Computed values

| crystal | symmetry | method | surface energy [J m-2] |
|---|---|---|---|
| ZrTb2Se5 (110) | Pnma, No. 62 | r²SCAN | 0.66 |